With r2SCAN+rVV10, we obtain for a parallel bilayer of H-WTe2 on ZrS2 midway between AbC AbA and AbC BcB stacking (sites lettered from the bottom, anions in capitals, strained to a common lattice) (remark: not checked against measurements; rough, as the gap is nearly or fully closed) an energy relative to AbC AbA stacking of 20.72 meV per unit cell, an interlayer spacing between the facing atomic planes of 3.376 Å and an electrostatic potential step (vacuum above minus below) of 451.8 mV.